| Crystal | Space group | Case | Method | Remark | Surface energy σ [J/m²] |
|---|---|---|---|---|---|
| barium tin telluride BaSn2Te3 | Pmc21, No. 26 | (110) facet, 4.1 Å slab | BEEF-vdW | doubtful: it includes the strain energy of another functional's geometry | 0.2 |